perovskite gadolinium orthochromite(100) surface, 11.0 Å thick film; HISS (remark: not the ground state); electron affinity 2.5 eV
Ca2Ni4InSi3 (P-4m2), neutral silicon on the nickel site (SiNi) (site 3 of 3), 30 atoms per supercell; rVV10; average DOS within approximately ±0.4 eV of the Fermi level 0.532 states/eV per atom
HgZn3S4 (R3m), neutral mercury on the zinc site (HgZn) (site 2 of 6), 48 atoms per supercell; r2SCAN meta-GGA; calculated largest gap near EF 0.764 eV; calculated occupied-unoccupied gap 0.764 eV
Zr5Ga2Sb (Fmmm); DFT (PBEsol); average DOS within approximately ±0.4 eV of the Fermi level 1.109 states/eV per atom
LaZrAs (P4/nmm), neutral As vacancy, 24-atom cell; r2SCAN meta-GGA; average DOS within approximately ±0.4 eV of the Fermi level 0.939 states/eV per atom
Ni4Cu4Zn (I4/mmm), (001) surface, 5.3 Å film; PET-OMat-S (machine-learned potential); surface energy 1.9 J/m²
IrF3 (iridium(III) fluoride) (R-3c), (10-10) surface plane, 4.3 Å thick film; r2SCAN meta-GGA; average nearest-neighbor distance ⟨dNN⟩ 1.949 Å; film thickness t from the outermost nuclear positions 5.140 Å; shortest interatomic contact 1.866 Å
MoPd2(0001) surface (R-3m), 13.5 Å thick film; DFT (PBEsol); surface energy 1.4 J/m²
Ca2Rh(101) surface (I4/mcm), 11.5 Å thick film; DFT (PBEsol); average DOS within approximately ±0.2 eV of the Fermi level 0.627 states/eV per atom
Sc4PSe2S (P2/m), Cl substituting for S, 1 in 4; r2SCAN+SOC (remark: doubtful: it includes the strain energy of another functional's geometry); substitution energy E_sub 1.6 eV
V5Ru2Fe (I4/mmm); SevenNet-0 (machine-learned potential); polycrystalline shear modulus in the Voigt-Reuss-Hill approximation 48.57 GPa; Young's modulus E in the Hill approximation 134.6 GPa; elastic modulus C11 258.3 GPa; elastic modulus C12 145.2 GPa; elastic modulus C13 176.8 GPa; elastic modulus C33 261.9 GPa
Rb4HfTe4 (I-42m); N12 (remark: doubtful: it includes the strain energy of another functional's geometry); formation enthalpy -0.9 eV per atom
Ba3Al2GeSi(010) surface (Imm2), 12.5 Å thick film; HSE06 hybrid DFT; average DOS within approximately ±0.2 eV of the Fermi level 0.481 states/eV per atom
Ta8Pd (I4/mmm); HSE06 hybrid DFT; formation enthalpy -0.1 eV per atom
Ga4Al3As7 (P1), Pb substituting for Al (site 2 of 2), 1 in 6; r2SCAN meta-GGA; substitution energy E_sub 2.3 eV
Hf2TiN2 (C2/m); MS1; average DOS within approximately ±0.2 eV of the Fermi level 0.383 states/eV per atom
LaAlTa2O8 (Cm), neutral Al-on-Ta antisite (site 2 of 2), 24-atom cell; HISS (remark: doubtful); net spin magnetic moment per cell 2 μB; largest single-site spin moment (m_max) 1.097 μB
Mg4AuZn3 (R-3m); r2SCAN meta-GGA; average DOS within approximately ±0.2 eV of the Fermi level 0.282 states/eV per atom
TaW2S5Se (Cm), phosphorus-on-sulfur substitution (PS) (site 3 of 3), P doping level: 5%; optB88-vdW; average DOS within approximately ±0.4 eV of the Fermi level 0.427 states/eV per atom
Ti4N2AsSb (P-6m2), selenium-on-nitrogen substitution (SeN), 1 in every 8 substituted; LDA (VWN); average DOS within approximately ±0.4 eV of the Fermi level 0.536 states/eV per atom
Al5NP3As(010) surface (Imm2), 7.5 Å thick film; HSE06 hybrid DFT; calculated bandgap 1.8 eV
TiAgAl2 (P4mm), (110) surface, 6.3 Å film; MS-B86bl; average DOS within approximately ±0.2 eV of the Fermi level 0.634 states/eV per atom
CaAuAl (P4/nmm), indium-on-aluminum substitution (InAl), 1 in every 8 substituted; DFT-LDA; average DOS within approximately ±0.4 eV of the Fermi level 0.469 states/eV per atom
Mg2WRh3 (P4/mmm), Ru substituting for Rh (next to 8 Mg and 4 Rh), 1 in 12; DFT (PBEsol); average DOS within approximately ±0.4 eV of the Fermi level 0.708 states/eV per atom